DFT results

According to HSE06, interstitial Hf in diamond cubic Si (space group Fd-3m) (in its lowest form at each charge) (remark: the spin is unsure) has a one third of the trace of the isotropic elastic dipole tensor, Tr(P)/3, in the +1 charge state with the Fermi energy at the valence-band edge (positive if the defect expands the lattice) of 8.5 eV.